Calculated properties

compound; space group; system; functional; theoretical band gap E_g [eV]
MnFe2CoNi2; P4mm, tetragonal; (110) surface, 5.2 Å thick film; HSEsol; 0.00